Simulation summary

aqueous conversion of [Mn(C4H4O6)(H2O)3] (octahedral, sextet, ligand bound by 1 alcohol OH and 2 carboxyl O, protonated at alcohol O and coordinated alcohol O) to [Mn(C4H4O6)(H2O)5] (octahedral, sextet, ligand bound by 1 carboxyl O, protonated at alcohol O ×2), balanced by liquid water; ligand, in any protonation state: L-tartrate
functional: LC-ωPBE-D3(BJ)/SMD//B3LYP-D4 with no outer waters
remark: not checked against measurements
standard-state Gibbs free energy change (25 °C): 25.7 kJ/mol

aqueous conversion of [Co(C2O4)2(H2O)2]²⁻ (octahedral, quartet, ligand bound by 4 carboxyl O) to [Co(C2O4)2(H2O)]²⁻ (trigonal bipyramidal, quartet, ligand bound by 4 carboxyl O), balanced by liquid water; ligand, in any protonation state: oxalate
functional: ωB97M-V/SMD//B3LYP-D4 with no outer waters
remark: not checked against measurements
standard-state Gibbs free energy change (25 °C): 8.6 kJ/mol

aqueous conversion of [Zr(NO2)(OH)3(H2O)2] (octahedral, singlet, ligand bound by 1 O) to [Zr(NO2)(OH)3(H2O)] (octahedral, singlet, ligand bound by 2 O), balanced by liquid water; ligand, in any protonation state: nitrite
functional: ωB97M-V/SMD//B3LYP-D4 with 12 explicit outer waters and a learned potential's vibrations
remark: not checked against measurements; unsure by about 10 kJ/mol
standard-state Gibbs free energy change (25 °C): 25.0 kJ/mol

aqueous conversion of [Co(C2H4NO2)(H2O)4]⁺ (octahedral, quartet, ligand bound by 1 O on N and 1 carbonyl O, protonated at amide N) to [Co(C2H4NO2)(H2O)3]⁺ (trigonal bipyramidal, quartet, ligand bound by 1 O on N and 1 carbonyl O, protonated at amide N), balanced by liquid water; ligand, in any protonation state: acetohydroxamate
functional: r2SCAN-D4/SMD//B3LYP-D4 with no outer waters
remark: not checked against measurements
standard-state Gibbs free energy change (25 °C): 12.1 kJ/mol

aqueous conversion of [MoO2(HPO4)(H2PO4)(OH)(H2O)]²⁻ (distorted octahedral, singlet, ligand bound by 2 phosphoryl O, protonated at phosphoryl O ×3) to [MoO2(HPO4)(H2PO4)(OH)]²⁻ (square pyramidal, singlet, ligand bound by 2 phosphoryl O, protonated at phosphoryl O ×3), balanced by liquid water; ligand, in any protonation state: phosphate
functional: LC-ωPBE-D3(BJ)/SMD//B3LYP-D4 with no outer waters
remark: not checked against measurements
standard-state Gibbs free energy change (25 °C): -1.3 kJ/mol

aqueous conversion of [Mn(HO2)2(H2O2)(OH)(H2O)2] (octahedral, quintet, ligand bound by 2 O and 1 OH, protonated at O ×3 and coordinated O) to [Mn(HO2)3(H2O)3] (octahedral, quintet, ligand bound by 3 O, protonated at O ×3), balanced by liquid water; ligand, in any protonation state: peroxide
functional: PBE0-D3(BJ)/SMD//B3LYP-D4 with no outer waters
remark: not checked against measurements
standard-state Gibbs free energy change (25 °C): -3.8 kJ/mol

aqueous conversion of [Hf(HO2)(OH)3(H2O)2] (distorted pentagonal bipyramidal, singlet, ligand bound by 1 O and 1 OH, protonated at coordinated O) to [Hf(HO2)(OH)3(H2O)] (octahedral, singlet, ligand bound by 1 O and 1 OH, protonated at coordinated O), balanced by liquid water; ligand, in any protonation state: peroxide
functional: r2SCAN-D4/SMD//B3LYP-D4 with no outer waters
remark: not checked against measurements
standard-state Gibbs free energy change (25 °C): 2.3 kJ/mol

aqueous conversion of [Cu(C3H2O4)2(H2O)]²⁻ (square pyramidal, doublet, ligand bound by 4 carboxyl O) to [Cu(C3H2O4)2(H2O)2]²⁻ (octahedral, doublet, ligand bound by 4 carboxyl O), balanced by liquid water; ligand, in any protonation state: malonate
functional: ωB97M-V/SMD//B3LYP-D4 with 12 explicit outer waters and a learned potential's vibrations
remark: not checked against measurements; unsure by about 10 kJ/mol
standard-state Gibbs free energy change (25 °C): 10.0 kJ/mol